Within HSE06, MgZrNi2 (No. 38) (remark: doubtful: it includes the strain energy of another functional's geometry) is found to have a ΔHf of -0.24 eV atom⁻¹.